First-principles data

Task: estimate the HSE06 hybrid DFT result for TiSTe [#164].
Answer: density of states within about 0.2 eV of the Fermi level 0.362 states/eV per atom

Task: estimate the HSEsol+SOC result for Ta4Ni3 [P6/mmm].
Answer: density of states within about 0.2 eV of the Fermi level 0.622 states/eV per atom

Task: estimate the DFT (PBEsol) result for GaRhEu [#129].
Answer: density of states within about 0.2 eV of the Fermi level 1.429 states/eV per atom, spin polarisation near the Fermi level 82.98 %, shear modulus (Hill average) 29.16 GPa, Young's modulus (Hill average) 75.41 GPa, elastic constant C11 109.1 GPa and elastic constant C12 46.73 GPa

Q: What does r2SCAN meta-GGA give for In3ZnLa2 [#8]?
A: The density of states within about 0.2 eV of the Fermi level is 0.679 states/eV per atom, the Drude plasma energy (mean over directions) is 2.863 eV and the resistivity times mean free path, ρλ (mean over directions) is 22.08 10⁻¹⁶ Ω m².

Task: estimate the PBEsol+SOC result for In2CoAgAu2 [#115] (remark: not the ground state).
Answer: density of states within about 0.2 eV of the Fermi level 0.707 states/eV per atom, largest spin moment on one atom 1.748 μB and largest orbital moment on one atom, in size 0.142 μB

Q: What does DFT (PBEsol) give for A15 SnMo3 [#223] ((001)-plane biaxial strain: -3%, cell clamped out of plane)?
A: The density of states within about 0.2 eV of the Fermi level is 0.564 states/eV per atom, the energy relative to the unstrained cell is 56.89 meV/atom and the mean in-plane stress, positive in tension is -20.28 GPa.

Task: estimate the HSE06 hybrid DFT result for Ni2B [#140] (-2% biaxial strain parallel to (001)).
Answer: density of states within about 0.2 eV of the Fermi level 0.349 states/eV per atom, energy relative to the unstrained cell 11.14 meV/atom and mean in-plane stress, positive in tension -11.10 GPa

Q: What does DFT (PBEsol) give for Au3Cu2Ca [#191] (cell parameters taken from CaCu2Zn3)?
A: The density of states within about 0.2 eV of the Fermi level is 0.306 states/eV per atom, the Drude plasma energy (mean over directions) is 5.799 eV, the Drude plasma energy (in the basal plane) is 4.758 eV, the Drude plasma energy (along c) is 7.457 eV, the resistivity times mean free path, ρλ (mean over directions) is 11.90 10⁻¹⁶ Ω m² and the resistivity times mean free path, ρλ (in the basal plane) is 16.40 10⁻¹⁶ Ω m².

Task: estimate the r2SCAN meta-GGA result for CrMoV2 [#225].
Answer: density of states within about 0.2 eV of the Fermi level 0.843 states/eV per atom and mean Fermi velocity 5.143 10⁵ m/s

Q: What does AM05 give for SrMgAgSn2 [I-4m2] (+3% uniaxial strain along [001], other dimensions held)?
A: The density of states within about 0.2 eV of the Fermi level is 0.226 states/eV per atom, the energy relative to the unstrained cell is 6.569 meV/atom and the uniaxial stress, positive in tension is 2.526 GPa.

Q: What does OFR2 give for Sn3Ge2Si3 [#156] (at p = 1.5 GPa)?
A: The density of states within about 0.2 eV of the Fermi level is 0.163 states/eV per atom.

Task: estimate the HSE06 hybrid DFT result for AlCuNiPd [#119].
Answer: density of states within about 0.2 eV of the Fermi level 0.201 states/eV per atom and mean Fermi velocity 11.33 10⁵ m/s

Task: estimate the GAM result for ZnRu2Y3 [#123].
Answer: density of states within about 0.2 eV of the Fermi level 0.752 states/eV per atom

Q: What does DFT (PBEsol) give for rhombohedral CuLaO3?
A: The density of states within about 0.2 eV of the Fermi level is 0.264 states/eV per atom.

Q: What does PBEsol+SOC give for SnNi2MnSc2 [#164]?
A: The density of states within about 0.2 eV of the Fermi level is 0.959 states/eV per atom, the largest spin moment on one atom is 3.441 μB and the largest orbital moment on one atom, in size is 0.016 μB.

Task: estimate the DFT (PBEsol) result for Mo3W5 [C2] (on the lattice of Nb3W5).
Answer: density of states within about 0.2 eV of the Fermi level 0.539 states/eV per atom

Q: What does r2SCAN meta-GGA give for TiSrSb [#139] (remark: doubtful: a missing or small moment may come from starting with too little spin, or none)?
A: The density of states within about 0.2 eV of the Fermi level is 0.944 states/eV per atom.

Q: What does r2SCAN meta-GGA give for Al3PtRhRu [#38] (+3% biaxial strain parallel to (001))?
A: The density of states within about 0.2 eV of the Fermi level is 0.225 states/eV per atom, the energy relative to the unstrained cell is 26.30 meV/atom and the mean in-plane stress, positive in tension is 9.756 GPa.

Q: What does DFT (PBEsol) give for Nb2Hf2CN3 [#47]?
A: The density of states within about 0.2 eV of the Fermi level is 0.367 states/eV per atom, the shear modulus (Hill average) is 177.2 GPa, the Young's modulus (Hill average) is 442.8 GPa, the Poisson's ratio (Hill average) is 0.249, the longitudinal speed of sound in a polycrystal is 6.903 km/s and the transverse speed of sound in a polycrystal is 3.990 km/s.

Task: estimate the LAK result for PtNi [#221].
Answer: density of states within about 0.2 eV of the Fermi level 1.551 states/eV per atom

Task: estimate the rVV10 result for MoW4Ta2 [#166] (under uniaxial strain of +1.6% in the [0001] direction).
Answer: density of states within about 0.2 eV of the Fermi level 0.381 states/eV per atom, energy relative to the unstrained cell 3.202 meV/atom and uniaxial stress, positive in tension 3.699 GPa

Q: What does HISS give for Nb3Si5As [#5]?
A: The density of states within about 0.2 eV of the Fermi level is 0.191 states/eV per atom, the shear modulus (Hill average) is 163.7 GPa, the Young's modulus (Hill average) is 384.5 GPa, the Poisson's ratio (Hill average) is 0.174, the longitudinal speed of sound in a polycrystal is 8.122 km/s and the transverse speed of sound in a polycrystal is 5.101 km/s.

Task: estimate the TASK result for ScRuCo2C [P4/mmm] (-1% biaxial strain in the (001) plane).
Answer: density of states within about 0.2 eV of the Fermi level 0.370 states/eV per atom, spin polarisation near the Fermi level -26.33 % and largest spin moment on one atom 0.757 μB

Q: What does HSE06 hybrid DFT give for Zr2SSeTe2 [#156] (-3% biaxial strain parallel to (0001))?
A: The density of states within about 0.2 eV of the Fermi level is 0.168 states/eV per atom.

Q: What does DFT-LDA give for MgYPd2 [P4/mmm]?
A: The density of states within about 0.2 eV of the Fermi level is 0.391 states/eV per atom and the mean Fermi velocity is 6.740 10⁵ m/s.

Task: estimate the rVV10 result for LaSiAl [#194] (cell parameters taken from LaGaAl) (remark: doubtful).
Answer: density of states within about 0.2 eV of the Fermi level 0.355 states/eV per atom

Q: What does DFT (PBEsol) give for ReB2 [R-3m] (-0.8% biaxial strain in the (10-10) plane)?
A: The density of states within about 0.2 eV of the Fermi level is 0.271 states/eV per atom, the energy relative to the unstrained cell is 2.625 meV/atom and the mean in-plane stress, positive in tension is -6.027 GPa.

In the lab, unstrained GaMnGe (Cu2Sb type, P4/nmm) shows an ordered moment of 1.66 μB (for Mn, M(I) site).
Task: estimate the r2SCAN meta-GGA result for GaMnGe [#129] (+2.25% shear, axes [110] and [001]).
Answer: density of states within about 0.2 eV of the Fermi level 0.507 states/eV per atom, spin polarisation near the Fermi level -24.15 %, largest spin moment on one atom 3.315 μB, energy relative to the unstrained cell 1.567 meV/atom and shear stress 1.407 GPa

Task: estimate the r2SCAN meta-GGA result for InPd5As [#123].
Answer: density of states within about 0.2 eV of the Fermi level 0.169 states/eV per atom

Q: What does vdW-DF2 give for Al4Co3Pt [#123]?
A: The density of states within about 0.2 eV of the Fermi level is 0.406 states/eV per atom.

Task: estimate the DFT (PBEsol) result for Sr2P [Pnnm].
Answer: density of states within about 0.2 eV of the Fermi level 0.973 states/eV per atom, Drude plasma energy (mean over directions) 2.167 eV and resistivity times mean free path, ρλ (mean over directions) 28.59 10⁻¹⁶ Ω m²

Task: estimate the DFT-LDA result for Mn2P [#140] (+3.6% shear, axes [001] and [110]).
Answer: density of states within about 0.2 eV of the Fermi level 1.164 states/eV per atom, energy relative to the unstrained cell 4.580 meV/atom and shear stress 3.900 GPa